Simulation summary

gas-phase reaction [B(NEt2)3]2 → 2 B(NEt2)3 by r2SCAN-D4//PBE0-D3(BJ) (remark: not checked against measurements; the dimer is a loose pair) => dissociation enthalpy at 298 K 26.9 kJ mol⁻¹
gas-phase reaction Mo2O4F4 → 2 MoO2F2 by r2SCAN+rVV10//PBE0-D3(BJ) (remark: not checked against measurements) => enthalpy of dissociation at 298 K 51.2 kJ mol⁻¹
the gas-phase reaction [ZnEtCl]2 → 2 ZnEtCl by ωB97M-V//PBE0-D3(BJ) (remark: not checked against measurements) => dissociation enthalpy at 298 K 69.0 kJ mol⁻¹, ΔGr at 298 K and 1 bar 22 kJ mol⁻¹, ΔGr at 500 K and 1 bar -14 kJ mol⁻¹, ΔGr at 700 K and 1 bar -49 kJ mol⁻¹
gas-phase reaction [ZrH4]2 → 2 ZrH4 by r2SCAN-D4//PBE0-D3(BJ) (remark: not checked against measurements) => dissociation enthalpy at 298 K 188.7 kJ mol⁻¹
gas-phase reaction Hf2I8 → 2 HfI4 by ωB97M(2)//PBE0-D3(BJ) (remark: not checked against measurements) => enthalpy of dissociation at 298 K 32.9 kJ mol⁻¹
gas-phase reaction [BH2(NMe2)]2 → 2 BH2(NMe2) by CCSD(T)//PBE0-D3(BJ) (remark: not checked against measurements) => dissociation enthalpy at 298 K 83.5 kJ mol⁻¹
gas-phase reaction [CdMe2]2 → 2 CdMe2 by ωB97M(2)//PBE0-D3(BJ) (remark: not checked against measurements; the dimer is a loose pair) => dissociation enthalpy at 298 K 9.4 kJ mol⁻¹
gas-phase reaction Al2(CH3)6 → 2 Al(CH3)3 by r2SCAN-D4//PBE0-D3(BJ) (remark: not checked against measurements) => enthalpy of dissociation at 298 K 98.4 kJ mol⁻¹
gas-phase reaction Nb2Br10 → 2 NbBr5 by r2SCAN+rVV10//PBE0-D3(BJ) (remark: not checked against measurements) => enthalpy of dissociation at 298 K 50.0 kJ mol⁻¹
gas-phase reaction [GaCl2Br]2 → 2 GaCl2Br by ωB97M(2)//PBE0-D3(BJ) => dissociation enthalpy at 298 K 93.8 kJ mol⁻¹
the gas-phase reaction [Al(NH2)3]2 → 2 Al(NH2)3 by CCSD(T)//PBE0-D3(BJ) (remark: not checked against measurements; a structure keeps a stray imaginary mode) => dissociation enthalpy at 298 K 213.1 kJ mol⁻¹
gas-phase reaction [BiF3]2 → 2 BiF3 by ωB97M-V//PBE0-D3(BJ) (remark: not checked against measurements) => dissociation enthalpy at 298 K 80.8 kJ mol⁻¹, ΔGr at 298 K and 1 bar 35 kJ mol⁻¹, ΔGr at 500 K and 1 bar 1 kJ mol⁻¹, ΔGr at 700 K and 1 bar -32 kJ mol⁻¹
gas-phase reaction [AgI]2 → 2 AgI by CCSD(T)//PBE0-D3(BJ) (remark: not checked against measurements) => dissociation enthalpy at 298 K 193.2 kJ mol⁻¹
gas-phase reaction [Lu(OH)3]2 → 2 Lu(OH)3 by ωB97M-V//PBE0-D3(BJ) (remark: not checked against measurements) => dissociation enthalpy at 298 K 290.3 kJ mol⁻¹, ΔGr at 298 K and 1 bar 238 kJ mol⁻¹, ΔGr at 500 K and 1 bar 200 kJ mol⁻¹, ΔGr at 700 K and 1 bar 163 kJ mol⁻¹
gas-phase reaction [BMe2I]2 → 2 BMe2I by ωB97M-V//PBE0-D3(BJ) (remark: not checked against measurements) => dissociation enthalpy at 298 K 3.3 kJ mol⁻¹, ΔGr at 298 K and 1 bar -59 kJ mol⁻¹, ΔGr at 500 K and 1 bar -100 kJ mol⁻¹, ΔGr at 700 K and 1 bar -140 kJ mol⁻¹
the gas-phase reaction [Y(NEtMe)3]2 → 2 Y(NEtMe)3 by ωB97M-V//PBE0-D3(BJ) (remark: not checked against measurements) => dissociation enthalpy at 298 K 248.0 kJ mol⁻¹, ΔGr at 298 K and 1 bar 190 kJ mol⁻¹, ΔGr at 500 K and 1 bar 148 kJ mol⁻¹, ΔGr at 700 K and 1 bar 106 kJ mol⁻¹